DFT (PBEsol) gives Se-site As (As_Se) (site 1 of 2) in CdSe (cadmium selenide) (Pmmn, no. 59) (1 of 12 replaced) a substitutional energy of 1.90 eV.